With RPBE, we obtain for Hf$_{2}$NbO$_{6}$ (P-3m1, no. 164) (+1.5% uniaxial strain along [1-100]) a DOS within ~0.2 eV of E$_{F}$ of 0.688 states/eV per atom.

Calculations on TaNbP$_{2}$ (P-6m2, no. 187) (+0.75% biaxial strain in the (0001) plane) with DFT (PBEsol) (remark: doubtful) yield a DOS within ~0.2 eV of E$_{F}$ of 0.181 states/eV per atom.

With LDA (VWN), we obtain for Pd$_{4}$Se (P-42$_{1}$c, no. 114) (+1% biaxial strain in the (001) plane, other dimensions held) a DOS within ~0.2 eV of E$_{F}$ of 0.494 states/eV per atom.

With DFT (PBEsol), we obtain for RuNi (R-3m, no. 166) (+1% biaxial strain in the (0001) plane) a DOS within ~0.2 eV of E$_{F}$ of 1.351 states/eV per atom, an avg. Fermi velocity v$_{F}$ of 3.657 10⁵ m/s, a strain energy of 4.341 meV/atom and an average in-plane stress (σ$_{xx}$ + σ$_{yy}$)/2 (tensile > 0) of 5.878 GPa.

Calculations on rutile tungsten(IV) oxide with DFT-LDA yield a DOS within ~0.2 eV of E$_{F}$ of 0.299 states/eV per atom.

With DFT (PBE), we obtain for Ta$_{3}$CN$_{2}$ (Amm2, no. 38) (-1.5% biaxial strain in the (001) plane) a DOS within ~0.2 eV of E$_{F}$ of 0.216 states/eV per atom, a strain energy of 10.30 meV/atom and an average in-plane stress (σ$_{xx}$ + σ$_{yy}$)/2 (tensile > 0) of -9.443 GPa.

Calculations on CoAg (P3m1, no. 156) (spins ferromagnetic) with rSCAN yield a DOS within ~0.2 eV of E$_{F}$ of 0.530 states/eV per atom, an avg. Fermi velocity v$_{F}$ of 5.275 10⁵ m/s, a spin polarisation near the Fermi level of -49.26 % and a highest spin magnetic moment among all atomic sites of 1.935 μB.

Calculations on a 2D sheet of SnCuO$_{2}$ with PBE+SOC (remark: doubtful) yield a DOS within ~0.2 eV of E$_{F}$ of 0.279 states/eV per atom.

Calculations on Au$_{3}$Bi$_{3}$In$_{2}$Sn (P3m1, no. 156) (+3% biaxial strain in the (0001) plane, other dimensions held) with DFT (PBE) yield a DOS within ~0.2 eV of E$_{F}$ of 0.485 states/eV per atom and an average in-plane stress (σ$_{xx}$ + σ$_{yy}$)/2 (tensile > 0) of 3.247 GPa.

With WC, we obtain for TaCu (R-3m, no. 166) (+2.25% biaxial strain in the (0001) plane) a DOS within ~0.2 eV of E$_{F}$ of 0.764 states/eV per atom and an avg. Fermi velocity v$_{F}$ of 5.035 10⁵ m/s.

With DFT (PBE), we obtain for Sn2Si3CGe4 (R3m) (-1.5% biaxial strain in the (0001) plane) a DOS within ~0.2 eV of E$_{F}$ of 0.108 states/eV per atom, a strain energy of 5.047 meV/atom and an average in-plane stress (σ$_{xx}$ + σ$_{yy}$)/2 (tensile > 0) of -2.369 GPa.

With DFT (PBE), we obtain for SnSiGe$_{2}$ (R-3m, no. 166) (+2.25% biaxial strain in the (0001) plane, other dimensions held) a DOS within ~0.2 eV of E$_{F}$ of 0.154 states/eV per atom, a strain energy of 9.343 meV/atom and an average in-plane stress (σ$_{xx}$ + σ$_{yy}$)/2 (tensile > 0) of 2.504 GPa.